DFT results

Compound	Symmetry	System	Functional	Remark	Result	measured
Mg8SiGe3	Pm-3m	neutral Ge interstitial, 24-atom cell	DFT (r2SCAN)	-	largest atomic shift in the host crystal 0.053 Å	-
Ga3In2AsSb4(11-20)	R3m, No. 160	6.6 Å slab	DFT-PBEsol	-	valence band maximum below the vacuum level 4.7 eV	-
RhKRb2Cl6	P-3m1, No. 164	-	mTASK	doubtful	average electron effective mass 2.52 m₀	-
Hg3Cd2SeTe4	C2, No. 5	-	DFT-PBEsol	-	mean atomic volume 33 Å^3/atom	-
chalcopyrite GaCuSe2(110)	-	4.0 Å slab	hybrid DFT (HSE06)	-	calculated lowest direct bandgap 3.072 eV	GaCuSe2 (I-42d): band gap = 1.66 eV (bulk sample grown by CVD)
Ti2AlKO6	C2/c, No. 15	-	DFT-PBEsol	-	εs 10	-
In3ScY2Se6(010)	C2/m, No. 12	6.0 Å slab	DFT (r2SCAN)	-	surface energy γ 0.7 J/m^2	-
Rh5Sc2B2Ge	P4/mbm, No. 127	point defect Zr(Sc), 1 in every 8 substituted	hybrid DFT (HSE06)	-	electronic density of states near the Fermi level (within about 0.4 eV) 0.181 states/eV per atom	-
Al9PtMo2	R3, No. 146	point defect V(Mo)× (next to 12 Al), 48-atom supercell, referenced to the pure elements	DFT-PBEsol	-	formation energy E_f 3.3 eV	-
face-centered cubic Pd(311)	-	3.5 Å slab	DFT (r2SCAN)	-	mean NN distance 2.682 Å; height difference between the highest and lowest nuclei in the film 2.229 Å; shortest interatomic distance d_min 2.660 Å	-
AgNi2VS4	P-42m	Sn substituting for V, 1 in 4	DFT-PBEsol	-	electronic density of states near the Fermi level (within about 0.4 eV) 0.777 states/eV per atom; M_tot per cell 0.000 μB; maximum local spin moment 0.000 μB	-
Hf3ZrN	Pm-3m	-	DFT-PBEsol	-	electronic density of states near the Fermi level (within about 0.4 eV) 0.811 states/eV per atom; G_VRH 84.18 GPa; Young's modulus E in the Hill approximation 213.7 GPa; second-order elastic constant C11 242.9 GPa; second-order elastic constant C12 110.1 GPa; second-order elastic constant C44 98.64 GPa	-
GaZnTi(11-20)	P-6m2, No. 187	4.2 Å slab	hybrid DFT (HSE06)	-	vacuum work function 4.7 eV	-
Sn4Sr	C2/c, No. 15	point defect Sb(Sn) (11-fold site), 1 in every 24 substituted	DFT (r2SCAN)	-	electronic density of states near the Fermi level (within about 0.4 eV) 0.448 states/eV per atom	-
LaSeO3F(010)	P2_1/m, No. 11	3.7 Å slab	DFT-PBEsol	-	calculated lowest direct bandgap 3.875 eV	-
Ca8PN4(001)	F-43m, No. 216	10.5 Å slab	optPBE-vdW	-	vacuum work function 2.4 eV	-
AlNbTiN	P-6m2, No. 187	-	GAM	-	electronic density of states near the Fermi level (within about 0.2 eV) 0.444 states/eV per atom	-
ZnCd3STe3	Amm2, No. 38	point defect Zn(S)×, calculated in a cell of 32 atoms	DD-RSH-CAM	-	calculated widest gap in the density of states around EF 0.965 eV; calculated energy separation between the highest filled and lowest empty states 0.965 eV	-
Ba7Bi3O2	I4/mmm	neutral Bi vacancy (9-fold site), 24-atom cell, from the pure elements	hybrid DFT (HSE06)	doubtful: it includes the strain energy of another functional's geometry	formation energy E_f 4.0 eV	-
Sn3Ge2SiN8	R3m, No. 160	point defect V(Ge)× (6-fold site), calculated in a cell of 56 atoms	DFT (LDA)	doubtful: the moment doesn't fit the electron count, so bands are partly filled on this k-mesh	M_tot per cell 2.307 μB; maximum local spin moment 0.281 μB	-
BiPt2Te3	P-3m1, No. 164	point defect Pt(Te)×, calculated in a cell of 36 atoms	DFT-PBEsol	-	electronic density of states near the Fermi level (within about 0.4 eV) 0.412 states/eV per atom	-
WMo2O8	P-3m1	sheet, 1 layer	r2SCAN+rVV10	-	vacuum work function 5.9 eV	-
Zr2TiC2	C2/m	(010) surface, 7.0 Å film	HSE12s	doubtful: it includes the strain energy of another functional's geometry	surface energy γ 1.8 J/m^2	-
W5V2(001)	C2/m, No. 12	6.9 Å slab	HISS	-	electronic density of states near the Fermi level (within about 0.2 eV) 0.695 states/eV per atom	-